{"compound": "wurtzite GaN", "space_group": "P6₃mc", "system": "Ga-site K (KGa), μ_tot(q = 0) = 2 μB, μ_tot(q = -1) = 1 μB", "method": "HISS", "remark": "the spin is unsure; this method missed its lab check", "transition level above valence band (0/-1) [eV]": 1.59, "transition level below conduction band (0/-1) [eV]": 2.47}
{"compound": "tetragonal BaTiO₃", "system": "Ti-site Ga (GaTi)", "method": "DD-RSH-CAM", "remark": "the perfect host is probably unstable at 0 K; this method missed its lab check", "transition level above valence band (+1/-1) [eV]": 0.99, "transition level below conduction band (+1/-1) [eV]": 3.36}
{"compound": "Hf-site Se in free-standing 1T-HfSe₂ single layer", "method": "r²SCAN+rVV10+SOC", "remark": "one charge is never the lowest in HSE06 (negative U); such values missed their lab check", "transition level above valence band (0/-1) [eV]": 1.12, "transition level below conduction band (0/-1) [eV]": -0.33, "transition level relative to the vacuum level (0/-1) [eV]": -4.60, "transition level above valence band (-1/-2) [eV]": 0.95, "transition level below conduction band (-1/-2) [eV]": -0.16, "transition level relative to the vacuum level (-1/-2) [eV]": -4.77}
{"compound": "C_S in free-standing puckered monolayer GeS", "method": "r²SCAN+rVV10+SOC", "remark": "such values missed their lab check", "transition level above valence band (-1/-2) [eV]": 2.27, "transition level below conduction band (-1/-2) [eV]": -0.31, "transition level relative to the vacuum level (-1/-2) [eV]": -3.07}
{"compound": "α-quartz SiO2", "space_group": "P3221", "system": "interstitial F", "method": "r²SCAN with HSE06 band edges", "remark": "a lower state may be missing; the guest may have taken a host atom's site; the host's gap may be too narrow; the carriers probably lie mostly on the host's atoms", "transition level above valence band (+1/0) [eV]": 1.29, "transition level below conduction band (+1/0) [eV]": 6.50}
{"compound": "Si₂CN₄", "space_group": "Aea2", "system": "interstitial Al (Alᵢ)", "method": "r²SCAN with HSE06 band edges", "remark": "a lower state may be missing; the host's gap may be too narrow", "transition level above valence band (+1/0) [eV]": 2.54, "transition level below conduction band (+1/0) [eV]": 3.24, "transition level above valence band (0/-1) [eV]": 3.38, "transition level below conduction band (0/-1) [eV]": 2.40}
{"compound": "Ta_W point defect in suspended monolayer 2H-WSe₂", "method": "r²SCAN+rVV10+SOC", "remark": "depends on the cell's size; a carrier spreads over the cell; such values missed their lab check", "transition level above valence band (0/-1) [eV]": 0.41, "transition level below conduction band (0/-1) [eV]": 1.01, "transition level relative to the vacuum level (0/-1) [eV]": -4.68}
{"compound": "rhombohedral MoS₂", "system": "Mo-site Ga (GaMo)", "method": "HSE06 hybrid DFT", "remark": "a charge may not be stable; not checked against measurements", "transition level above valence band (-2/-3) [eV]": 1.20, "transition level below conduction band (-2/-3) [eV]": 0.14}
{"compound": "3C-SiC", "space_group": "F-43m", "system": "vacancy of C next to a vacancy of C, in its lowest form at each charge", "method": "HSE06 hybrid DFT", "remark": "not checked against measurements", "transition level above valence band (+1/0) [eV]": 1.81, "pressure coefficient of the transition level's height above the valence band (+1/0) [meV/GPa]": 4, "pressure coefficient of the transition level's depth below the conduction band (+1/0) [meV/GPa]": -7}
{"compound": "Si-I", "system": "interstitial vanadium, μ_tot(q = +2) = 3 μB, μ_tot(q = +1) = 4 μB", "method": "HISS", "remark": "this level is far from its measurements; this method missed its lab check", "transition level above valence band (+2/+1) [eV]": 0.63, "transition level below conduction band (+2/+1) [eV]": 0.80}
{"compound": "Ti adatom on free-standing monolayer 2H-WTe₂", "method": "r²SCAN+rVV10", "remark": "such values missed their lab check", "transition level above valence band (+2/+1) [eV]": -0.57, "transition level below conduction band (+2/+1) [eV]": 1.74, "transition level relative to the vacuum level (+2/+1) [eV]": -5.45}
{"compound": "S adatom on a freestanding 1T-phase HfS₂ monolayer", "method": "r²SCAN+rVV10", "remark": "one charge is never the lowest in HSE06 (negative U); such values missed their lab check", "transition level above valence band (+2/+1) [eV]": -0.12, "transition level below conduction band (+2/+1) [eV]": 1.74, "transition level relative to the vacuum level (+2/+1) [eV]": -6.82, "transition level above valence band (+1/0) [eV]": -0.19, "transition level below conduction band (+1/0) [eV]": 1.82, "transition level relative to the vacuum level (+1/0) [eV]": -6.90}
{"compound": "rock-salt MgO", "system": "O-site S (SO), μ_tot(q = +1) = 1 μB, μ_tot(q = 0) = 0 μB", "method": "HISS", "remark": "this method missed its lab check", "transition level above valence band (+1/0) [eV]": 1.00, "transition level below conduction band (+1/0) [eV]": 6.81}
{"compound": "InGaZnO4", "space_group": "P2/m", "system": "Zn on Ga's site next to interstitial H, with its cations ordered, net spin 1 μB at charge +1 and 0 μB at charge 0", "method": "HISS", "remark": "this method missed its lab check", "transition level above valence band (+1/0) [eV]": 0.64, "transition level below conduction band (+1/0) [eV]": 3.40}
{"compound": "wurtzite AlN", "space_group": "P6₃mc", "system": "interstitial Mg (Mgᵢ)", "method": "r²SCAN with HSE06 band edges", "remark": "a lower state may be missing; a charge may not be stable; the host's gap may be too narrow", "transition level above valence band (+2/0) [eV]": 5.06, "transition level below conduction band (+2/0) [eV]": 0.54}
{"compound": "Si2ON2", "space_group": "Cmc21", "system": "Ag on Si's site", "method": "DD-RSH-CAM", "remark": "less sure for a partly filled d or f shell; the host's gap may be too wide", "transition level above valence band (+1/0) [eV]": 1.68, "transition level below conduction band (+1/0) [eV]": 6.43, "transition level above valence band (0/-1) [eV]": 2.35, "transition level below conduction band (0/-1) [eV]": 5.76, "transition level above valence band (-1/-2) [eV]": 3.49, "transition level below conduction band (-1/-2) [eV]": 4.62}
{"compound": "wurtzite CdS", "system": "interstitial Cu (Cuᵢ)", "method": "r²SCAN+rVV10 with HSE06 band edges + a hydrogenic model with r²SCAN's band mass", "remark": "a lower state may be missing; less sure for a partly filled d or f shell", "transition level above valence band (+1/0) [eV]": 2.20, "transition level below conduction band (+1/0) [eV]": 0.03}
{"compound": "monoclinic HfO2", "space_group": "P21/c", "system": "interstitial B, net spin 0 μB at charge +3 and 1 μB at charge +2, in a metastable form at charge +3", "method": "HSE06 hybrid DFT", "remark": "one charge is never the lowest (negative U)", "transition level above valence band (+3/+2) [eV]": 4.15, "transition level below conduction band (+3/+2) [eV]": 1.57}
{"compound": "beta-Si₃N₄", "space_group": "P6₃/m", "system": "Si-site Ta (TaSi), μ_tot(q = -2) = 1 μB, μ_tot(q = -3) = 0 μB", "method": "r2SCAN meta-GGA", "remark": "this method missed its lab check", "transition level above valence band (-2/-3) [eV]": 4.73, "transition level below conduction band (-2/-3) [eV]": 0.26}
{"compound": "rutile MgF2", "space_group": "P42/mnm", "system": "Sb on Mg's site", "method": "DD-RSH-CAM", "remark": "an unsure finite-size correction; the host's gap may be too wide", "transition level above valence band (-4/-5) [eV]": 13.40, "transition level below conduction band (-4/-5) [eV]": 0.80}
{"compound": "YAl3N4", "space_group": "Cm", "system": "Mo on Al's site, an ordered alloy, on the 2a site with 4 N neighbours at a mean 1.95 Å", "method": "HSE06 hybrid DFT", "remark": "less sure for a partly filled d or f shell; the host's gap may be too narrow", "transition level above valence band (+3/+2) [eV]": 1.23, "transition level below conduction band (+3/+2) [eV]": 2.51, "transition level above valence band (+2/+1) [eV]": 2.06, "transition level below conduction band (+2/+1) [eV]": 1.68, "transition level above valence band (+1/0) [eV]": 2.94, "transition level below conduction band (+1/0) [eV]": 0.80}
{"compound": "Cu2O", "space_group": "Pn-3m", "system": "Ca on Cu's site", "method": "DD-RSH-CAM", "remark": "spin-orbit coupling matters here, and is left out; a less sure level; this method missed its lab check", "transition level above valence band (+1/0) [eV]": 1.83, "transition level below conduction band (+1/0) [eV]": 0.52}
{"compound": "C", "space_group": "Fd-3m", "system": "vacancy of C, net spin 0 μB at charge +2 and 1 μB at charge +1", "method": "HISS", "remark": "this method missed its lab check", "transition level above valence band (+2/+1) [eV]": 0.30, "transition level below conduction band (+2/+1) [eV]": 5.72}
{"compound": "ferroelectric LiNbO₃", "system": "interstitial Si (Siᵢ)", "method": "DD-RSH-CAM", "remark": "a lower state may be missing; the guest may have taken a host atom's site; this method missed its lab check", "transition level above valence band (+4/+2) [eV]": 4.78, "transition level below conduction band (+4/+2) [eV]": 1.51}